First-principles data

O vacancy with added NH near the a-HfO2/a-In2O3 interface, 0.0 angstroms inside the HfO2 (amorphous) from interface 1
functional: r2SCAN
remark: one site in one model; the glass itself may hold the carrier; the passivant doesn't stay bonded at the defect; includes a wider rearrangement of the stack; its depth differs with its charge; the same calculation in HSE06 missed its lab check
transition level above valence band of amorphous In2O3 (+4/+3): 0.44 eV
transition level above valence band of amorphous In2O3 (+3/0): 0.87 eV

reactant complex of the gas-phase ligand exchange TiCpCl3 + AlH3 → TiHCpCl2 + AlH2Cl, S = 0
functional: PBE0-D3(BJ)//ωB97X-D3(BJ)
remark: not checked against measurements
enthalpy at 298 K relative to the separated reactants: -52.4 kJ/mol

(30-31)[1-210] symmetric tilt grain boundary in AlB2-type TiB2
functional: RPBE
remark: not checked against measurements
work of separation: 5.12 J/m²

O vacancy with added 2 F near the interface of Si4O5N2 on Si(001), 0.3 angstroms inside the Si4O5N2 (amorphous) from interface 1
functional: r2SCAN
remark: one site in one model; not checked against measurements
passivation reaction energy (negative if exothermic) exchanging atoms with F2 molecules (Fermi level at mid-gap of Si): -8.48 eV
passivation reaction energy (negative if exothermic) from 2 HF, releasing H2 (Fermi level at mid-gap of Si): -2.85 eV

wurtzite gallium mononitride, gallium-site silicon adjacent to hydrogen in an interstitial position (Si_{Ga}–H_{i}), charge 0, Cs symmetry, local vibrational mode: the 5th highest of 11
functional: r2SCAN
remark: may lie within the host's longitudinal optical band
share of the mode's kinetic energy (on an N 1.82 Å from the defect's Si, the highest in share of 3 such): 0.27
share of the mode's kinetic energy (on the defect's Si): 0.20
share of the mode's kinetic energy (on an N 1.82 Å from the defect's Si, the 2nd highest in share of 3 such): 0.14
share of the mode's kinetic energy (on an N 1.82 Å from the defect's Si, the 3rd highest in share of 3 such): 0.04
angle of the motion from the c axis (for the defect's Si): 46 degrees

gas-phase ligand exchange between Si(CH3)3(N(CH3)2) and BH3 to give SiH(CH3)2(N(CH3)2) and BH2CH3
functional: CCSD(T)//ωB97X-D3(BJ)
remark: not checked against measurements
activation enthalpy at 298 K (from separated reactants, singlet path): 42.9 kJ/mol

a-InGaZnO4, O atom (bonded to 2 In, 1 Ga and 1 Zn at 1.87 to 2.38 Å), pristine structure from quench run 3
functional: HSE06 on r²SCAN geometries
remark: such values missed their lab check; a learned potential made the glass; the sign means little, as η is near 1
quadrupole coupling C_Q of ¹⁷O: -3.85 MHz

diamond cubic elemental silicon, substitutional tin dopant adjacent to a monovacancy (Sn_{Si}–V_{Si}), charge 0, spin 1, about D3d symmetry, nucleus: Si with 4 Si at 2.35 to 2.36 Å, 3.89 Å from the atom with the most spin, mean of 12 alike
functional: DD-PBE0 on HSE06 geometries
remark: the ground state is unsure; the isotropic part lacks core polarization
isotropic ²⁹Si hyperfine coupling a: -3.50 MHz
axial ²⁹Si hyperfine coupling b (A∥ = a + 2b): -1.40 MHz

SiF3-NHSi(OH)3 + HF reaction in water (Si–N bond breaking, silicon nitride cluster model), with 3 extra explicit water molecules and 1 M etchant, via an associative route
functional: ωB97M-V/SMD//B3LYP-D4
remark: this method missed its lab check; ωB97M-V's Si-N barriers are far below those from measured etch rates
Gibbs energy barrier at 25 °C (largest rise from the reactants or any minimum reached first): 35.6 kJ/mol
log10 of the Eyring rate per bond in s⁻¹ (25 °C, 1 mol/L of etchant): 6.5

oxygen vacancy in a stack of a-HfO2 between two Ti3AlC(001) electrodes, 1.8 Å from the outermost atomic plane of the electrode at interface 1, coordinated by 1 Al and 2 Hf, 7.2×10¹³ cm⁻²
functional: PBEsol
remark: one site in one model
number of Bader electrons that the electrode gains from the defect: 0.95

P21/c HfO2 with 12.5% of the cations replaced by Ce, polar-phase (001) in-plane lattice, ε_∥ = 0%, this phase in its lowest-energy epitaxial orientation, single quasirandom Hf28Ce4O64 supercell
functional: r2SCAN
remark: not checked against measurements
mean static permittivity (at fixed strain): 19.6
static permittivity normal to the film (at fixed strain, with its long axis along the film's normal and its twofold axis in the film's plane): 16.9
mean optical permittivity: 4.83
lowest principal static permittivity (at fixed strain): 16.6
middle principal static permittivity (at fixed strain): 20.8
highest principal static permittivity (at fixed strain): 21.4

vacuum-separated Hf0.5Zr0.5O2 (010) slab containing 4 cation layers and constructed from the monoclinic structure (space group P21/c), interleaved Hf and Zr atomic planes, adsorbate-free
functional: HSE06 on r²SCAN+rVV10 geometries
remark: not checked against measurements; the film left that phase as it relaxed, and what it became depends on the search
excess energy per surface area (mean of both faces, relative to the crystal): 1.148 J/m²
energy relative to the bulk monoclinic (P21/c) phase: 475.8 meV per cation
magnitude of the difference between its faces' vacuum levels: 0.00 eV

cubic indium sesquioxide, oxygen-site carbon (C_{O}), charge +4, atom: In with 4 O at 2.06 to 2.18 Å and 1 C at 2.28 Å, 2.3 Å from the defect
functional: r²SCAN ΔSCF
remark: such values missed their lab check, which had only other elements; metastable, as the same atoms form a lower defect
core-level In 3d binding-energy shift (relative to the same site in the perfect crystal): 1.76 eV
core-level In 3d binding-energy shift (relative to the mean over In's sites in the perfect crystal): 1.72 eV
initial-state part of the In 3d shift (relative to the same site in the perfect crystal): 1.90 eV
final-state (screening) part of the In 3d shift (relative to the same site in the perfect crystal): -0.14 eV

a-InGaZnO (In:Ga:Zn = 3:1:2), Zn atom (bonded to 4 O at 1.95 to 2.10 Å), pristine structure from quench run 3
functional: r²SCAN with semicore states
remark: such values missed their lab check; a learned potential made the glass
quadrupole coupling C_Q of ⁶⁷Zn: 29.0 MHz

dissociation step H2(a) → 2 H(a) over Mo(110) with a Cp ligand density of 2.3 nm⁻², surface cell area 1.75 nm²
functional: rev-vdW-DF2
remark: this method missed its lab check on clean surfaces' barriers
reverse activation barrier from the separately adsorbed products: 0.96 eV
energy of the transition state relative to the gas-phase reactant: -0.42 eV

C2H2(a) → CHC(a) + H(a) on the Si-terminated (10-12) face of TaSi2
functional: r²SCAN+rVV10//rev-vdW-DF2
remark: the same calculation in rev-vdW-DF2 missed its lab check
activation barrier from the adsorbed reactant: 0.98 eV
energy of the transition state relative to the gas-phase reactant: -1.86 eV